First-principles data

- Y5Tc2O12 (C2/m): r2SCAN meta-GGA V/N 13.0 Å³/atom
- TiMnRhSi (F-43m): r2SCAN meta-GGA V/N 12.6 Å³/atom
- Cs2HgIBr3 (P21/m): r2SCAN+rVV10 V/N 40.8 Å³/atom
- SrHf2N3 (Immm): r2SCAN meta-GGA V/N 14.6 Å³/atom
- ZnPt(NH3)4(C2O4)2·4H2O (Immm): r2SCAN+rVV10 V/N 9.0 Å³/atom
- SrIn2SnCl6 (R3): r2SCAN+rVV10 V/N 29.1 Å³/atom
- Sc4NiZn3 (P4/mmm): r2SCAN meta-GGA V/N 17.7 Å³/atom
- Y2CoPtSi4 (Amm2): r2SCAN meta-GGA V/N 17.0 Å³/atom